Within r2SCAN meta-GGA, Pd5In (space group R32) is found to have a lowest zone-center optical phonon frequency (negative if imaginary) of 76.80 cm-1. Zr2SSeTe2 (space group P3m1) (-1% uniaxial strain along [11-20]) was studied in r2SCAN+D3(BJ), where its lowest zone-center optical phonon frequency (negative if imaginary) equals 23.73 cm-1. ZnZrPbO5 (space group P-1) was studied in r2SCAN meta-GGA, where its lowest zone-center optical phonon frequency (negative if imaginary) equals 68.20 cm-1, its mean electronic dielectric constant ε∞ equals 5.356 and its directionally averaged long-wavelength refractive index equals 2.314. AuSeH (space group P-1) was studied in r2SCAN+rVV10, where its lowest zone-center optical phonon frequency (negative if imaginary) equals -26.44 cm-1. In3GaSe4 (space group R3m) (uniaxial strain ε = -0.8% along [11-20]) was studied in r2SCAN+D3(BJ), where its lowest zone-center optical phonon frequency (negative if imaginary) equals 16.86 cm-1. H4SnNI3 (space group R3) (same cell size and shape as H4SnNBr3) was studied in r2SCAN meta-GGA, where its lowest zone-center optical phonon frequency (negative if imaginary) equals 33.52 cm-1. Within r2SCAN+D3(BJ), 3R-NbSe2 (uniaxial strain ε = -0.5% along [11-20]) is found to have a lowest zone-center optical phonon frequency (negative if imaginary) of 134.5 cm-1. Within HSE06 hybrid DFT, blue gold (AuIn2) (uniaxial strain ε = +0.8% along [111]) is found to have a lowest zone-center optical phonon frequency (negative if imaginary) of 112.0 cm-1. Within PET-OMat-S (machine-learned potential), YIn2S3 (space group P-3m1) is found to have a lowest zone-center optical phonon frequency (negative if imaginary) of -125.8 cm-1. Within HSE06 hybrid DFT, Ba2Ag2SeTeH2 (space group P4mm) is found to have a lowest zone-center optical phonon frequency (negative if imaginary) of 46.15 cm-1. TiCu2Al (space group Fm-3m) was studied in HSE06 hybrid DFT, where its lowest zone-center optical phonon frequency (negative if imaginary) equals 146.5 cm-1. KNaMgTe2 (space group I-4m2) was studied in vdW-DF3-opt1, where its lowest zone-center optical phonon frequency (negative if imaginary) equals 50.08 cm-1. Within r2SCAN meta-GGA, orthorhombic FeS2 is found to have a lowest zone-center optical phonon frequency (negative if imaginary) of 211.7 cm-1, an average κL at 300 K of 55.95 W m⁻¹ K⁻¹ and a Tr(κL)/3 at 300 K with zero isotopic mass variance of 60.78 W m⁻¹ K⁻¹. In experiments on FeS2 (Pa-3), the thermal conductivity is 38 W/(m K) (273 K). Within DFT (PBEsol), Mg2Sn2Se3Te (space group Cm) is found to have a lowest zone-center optical phonon frequency (negative if imaginary) of 62.80 cm-1. Si4GeSn3 (space group P2) was studied in PET-OMat-S (machine-learned potential), where its lowest zone-center optical phonon frequency (negative if imaginary) equals 50.47 cm-1. RbNa2BN2 (space group I4/mmm) was studied in PBEsol+D3(BJ), where its lowest zone-center optical phonon frequency (negative if imaginary) equals 101.0 cm-1. Within rVV10, Sb6S2Se2Te5 (space group C2/m) is found to have a lowest zone-center optical phonon frequency (negative if imaginary) of -27.83 cm-1. CsCdBi (space group P4/nmm) (+3.6% [100]/[001] shear strain) was studied in SevenNet-0 (machine-learned potential), where its lowest zone-center optical phonon frequency (negative if imaginary) equals 17.79 cm-1. Cd4STe3 (space group Amm2) was studied in Stillinger-Weber (force field), where its lowest zone-center optical phonon frequency (negative if imaginary) equals 57.96 cm-1. Within HSE06 hybrid DFT, K2GaO2F (space group P-3m1) is found to have a lowest zone-center optical phonon frequency (negative if imaginary) of 90.36 cm-1. Within HISS, Cu2ZnBr4 (space group P-42m) (at 1.5 gigapascals) is found to have a lowest zone-center optical phonon frequency (negative if imaginary) of 47.24 cm-1. Mg2YPd2 (space group I4/mmm) (on the lattice of Mg2YNi2) was studied in HISS, where its lowest zone-center optical phonon frequency (negative if imaginary) equals 106.4 cm-1. Within SevenNet-0 (machine-learned potential), Ba3PbSn2O9 (space group P-3m1) is found to have a lowest zone-center optical phonon frequency (negative if imaginary) of 59.61 cm-1. Within DFT (PBEsol), InTaO4 (space group F-43m) is found to have a lowest zone-center optical phonon frequency (negative if imaginary) of 19.94 cm-1, a mean electronic dielectric constant ε∞ of 2.306, a directionally averaged long-wavelength refractive index of 1.518 and a birefringence (ne − no) of 0.000.